Computed values

ωB97M-V without VV10//ωB97X-D3(BJ) gives gaseous Co(CF3)(CO)4 (name: tetracarbonyl(trifluoromethyl)cobalt) a dipole moment of 3.53 D.

ωB97X-D3(BJ) gives gaseous quintet Ni(SiH2Cl)Cl3 (remark: a species has a lower, rearranged form; a species is a high-lying quintet, not what would really form) a dipole moment of 2.33 D.

ωB97X-D3(BJ) gives gaseous Ta(CH3)2(PH2)Cl2 a dipole moment of 2.04 D.

ωB97X-D3(BJ) gives gaseous RhHBrCl(PF3) a dipole moment of 1.76 D.

ωB97X-D3(BJ) gives gaseous SiH(CH3)2(OCH2CH3) a dipole moment of 0.86 D.

PBE0-D3(BJ) predicts that gaseous CH2CCHNCH2 has a dipole moment of 1.33 D, a HOMO energy of -7.16 eV, a theoretical HOMO-LUMO gap of 6.00 eV, a zero-point energy of 203.4 kJ/mol and a standard entropy at 298 K of 303 J/(mol K).

ωB97X-D3(BJ) gives gaseous Ta(PH2)Cl4 a dipole moment of 0.89 D.

rev-vdW-DF2 predicts that gaseous Lu(C5H4SiMe3)3 (C5H4SiMe3 has SMILES C[Si](C)(C)c1cc[cH-]c1) (from the crystal with space group Pbca, 8 formula units per primitive cell) has a dipole moment of 0.03 D and a mean Lu-C bond length of 2.635 Å.

ωB97X-D3(BJ) predicts that gaseous Ru(CH2CHCH2)2(SiH3)2 has a dipole moment of 3.54 D.

ωB97X-D3(BJ) predicts that gaseous AlH(CH3C(O)O)(CH3) has a dipole moment of 2.63 D.

ωB97X-D3(BJ) gives gaseous BBrI2 a dipole moment of 0.14 D.

scalar-relativistic r2SCAN predicts that an isolated pair of neutral Re and Tl atoms (lowest electronic state found, positive if the Tl end is positive) has a dipole moment (0.45 Å apart) of 0.39 D, a dipole moment (0.5 Å apart) of -2.09 D, a dipole moment (0.6 Å apart) of -4.95 D, a dipole moment (0.7 Å apart) of -5.35 D, a dipole moment (0.8 Å apart) of -4.69 D and a dipole moment (0.9 Å apart) of -4.76 D.

ωB97X-D3(BJ) predicts that gaseous ScH(Me-amd)Cp (Me-amd: N,N'-dimethylacetamidinate) has a dipole moment of 4.74 D.

ωB97X-D3(BJ) gives gaseous Hf(OSi(NH2)3)CpCl2 a dipole moment of 3.16 D.

rev-vdW-DF2 gives gaseous Ca(C12H26O6)(hfac)2 (C12H26O6 has SMILES COCCOCCOCCOCCOCCOC) (from a hypothetical C2/c polymorph, 4 formula units per primitive cell, isotypic with the Ba analogue) a dipole moment of 0.48 D and a mean Ca-O bond length of 2.606 Å.

ωB97X-D3(BJ) gives gaseous CH3GeH2Si(CH3)2CH3 a dipole moment of 1.19 D.

ωB97X-D3(BJ) predicts that gaseous SiBr3F has a dipole moment of 0.64 D.

ωB97X-D3(BJ) predicts that gaseous Sn(CH3CH(CH3)O)Cl3 has a dipole moment of 2.36 D.

rev-vdW-DF2 predicts that gaseous Ga(C8H7F3NO2)3 (C8H7F3NO2 has SMILES Cc1nc(C=C([O-])C(F)(F)F)oc1C) (from the crystal with space group Pbca, 8 formula units per primitive cell, hypothetical packing copied from the Al analogue) has a dipole moment of 9.10 D, a mean Ga-O bond length of 1.981 Å and a mean Ga-N bond length of 2.074 Å.

ωB97X-D3(BJ) predicts that gaseous PtO(CH3)2(CO)2 (remark: a species has a lower, rearranged form) has a dipole moment of 4.40 D.

rev-vdW-DF2 predicts that gaseous La2(C2H12B2N)6 (C2H12B2N has SMILES [BH3-][N+]([BH3-])(C)C) (from the crystal with space group Pna21, 4 formula units per primitive cell, hypothetical packing copied from the Y analogue) has a dipole moment of 0.00 D and a mean La-B bond length of 2.957 Å.

ωB97X-D3(BJ) predicts that gaseous TaCl3I2 has a dipole moment of 0.59 D.

rev-vdW-DF2 predicts that gaseous InC9H23N2O, the monomer of In2(C7H17N2O)2(Me)4 (C7H17N2O has SMILES CN(C)CC([O-])CN(C)C) (from the crystal with space group P-1, 1 formula unit per primitive cell, an ordered model of a disordered crystal) has a dipole moment of 3.94 D.

ωB97M-V without VV10//ωB97X-D3(BJ) predicts that gaseous Pd(OH)(Me-amd) (name: (N,N'-dimethylacetamidinato)(hydroxo)palladium) has a dipole moment of 4.93 D.

ωB97X-D3(BJ) gives gaseous Ir(cyclo[C(CHCH3)CHCHCHCH])(CO)2 a dipole moment of 3.31 D.

ωB97X-D3(BJ) predicts that gaseous In(CH2CHCH2)(CH3)2 has a dipole moment of 0.64 D.

ωB97X-D3(BJ) gives gaseous Pt(CH3)(NH2)(cod) (cod: 1,5-cyclooctadiene) a dipole moment of 3.53 D.

ωB97X-D3(BJ) gives gaseous Hf(CH3N(CH3)NH)I3 a dipole moment of 5.94 D.

ωB97X-D3(BJ) gives gaseous CH3N(CH3)Si(CH3)2PH2 a dipole moment of 1.59 D.

rev-vdW-DF2 gives gaseous Fe(hfac)2 (corresponding to the crystal of space group C2/c with a primitive cell of 4 formula units, using an ordered model of the disorder) a dipole moment of 0.14 D and a mean Fe-O bond length of 1.918 Å.

ωB97X-D3(BJ) gives gaseous AlH(CH3O)2 a dipole moment of 1.14 D.

ωB97M-V without VV10//ωB97X-D3(BJ) gives gaseous V(NtBu)Br3 (name: tribromo(tert-butylimido)vanadium) a dipole moment of 4.25 D.